Computed values

Task: estimate the r2SCAN result for TaLa5N6 in C2/m, no. 12.
Answer: formation energy -1.49 eV/atom

Q: What does r2SCAN give for Zr3Fe8Zn in R3m?
A: The rigidity modulus is 67.3 GPa, the tensile modulus is 172 GPa, the ν is 0.28, the calculated density is 7.60 g/cm^3, the inverse volume compressibility is 129 GPa and the universal anisotropy factor AU is 0.43.

Q: What does r2SCAN+rVV10 give for AuBi4Te7 in P-3m1, no. 164?
A: The mean atoms-in-molecules (AIM) charge on Bi is 0.73 e, the mean atoms-in-molecules (AIM) charge on Au is -0.14 e and the mean atoms-in-molecules (AIM) charge on Te is -0.40 e.

Q: What does r2SCAN give for Zr4RhGa in I422?
A: The electric field gradient Vzz at Zr is -6.94 ×10²¹ V/m², the asymmetry parameter of the electric field gradient at Zr is 0.85, the magnitude of the Zr quadrupole coupling constant is 29.5 MHz, the maximum zirconium nuclear quadrupole resonance (NQR) frequency is 8.00 MHz, the electric field gradient Vzz at Rh is -4.16 ×10²¹ V/m² and the asymmetry parameter of the electric field gradient at Rh is 0.00.

Q: What does r2SCAN give for AlAu11La in C2/m, no. 12?
A: The unscreened free-carrier plasma energy ħω_p is 4.41 eV, the minimum unscreened ħω_p over polarizations is 3.71 eV, the plasmonic quality factor −ε1/ε2 at 633 nm is 0.70, the opaque-surface solar absorptance α_sol is 32 %, the visible light transmission (VLT) through a 10 nm film is 31 % and the width of the hyperbolic frequency range is 0.00 eV.

Q: What does r2SCAN give for WNbCsO6 in Imma, no. 74?
A: The number of 2p electrons per oxygen atom in filled states is 4.9 and the centroid of the occupied O 2p PDOS (E_VBM = 0) is -2.16 eV.

Q: What does r2SCAN+U give for TlCrS2O8 in P-3, no. 147?
A: The density of states effective mass for electrons is 20 m0, the effective density of states for electrons at T = 300 K is 2.2e+21 per cm³, the energy separation to the next conduction band of the same spin is 0.00 eV, the exchange splitting between the conduction band minima of the two spin channels is 0.81 eV, the hole effective mass mh* is 13 m0 and the valence-band density-of-states effective mass is 14 m0.

Task: estimate the r2SCAN result for δ-plutonium.
Answer: avg. Bader vol. (Pu) 23.8 Å^3

Task: estimate the r2SCAN+rVV10 shifted to the HSE06 gap result for barium zirconium trisulfide (BaZrS3) in C2/m, no. 12.
Answer: long-wavelength refractive index 2.79, high-frequency dielectric constant 7.79, RI at 589 nm 2.51, long-wavelength birefringence 0.320, birefringence (λ = 589 nm) 0.223 and direct optical absorption onset E_onset at 1 μm⁻¹ 0.94 eV

Task: estimate the r2SCAN result for GaPtRhZr in I-4m2, no. 119.
Answer: mean atoms-in-molecules (AIM) charge on Zr 1.74 e, mean atoms-in-molecules (AIM) charge on Rh -0.75 e, mean atoms-in-molecules (AIM) charge on Pt -1.24 e and mean atoms-in-molecules (AIM) charge on Ga 0.25 e

Task: estimate the r2SCAN result for La6AuSn2 in P-62m.
Answer: d(log moment)/d(log volume) 1.04 and inverse volume compressibility 46.3 GPa

Q: What does r2SCAN give for OsTh2Si3 in Fmmm, no. 69?
A: The thorium 6d density of states at the Fermi energy per eV per thorium atom is 0.70, the thorium 5f density of states at the Fermi energy per eV per thorium atom is 0.20, the osmium 5d density of states at the Fermi energy per eV per osmium atom is 0.47 and the silicon 3p density of states at the Fermi energy per eV per silicon atom is 0.18.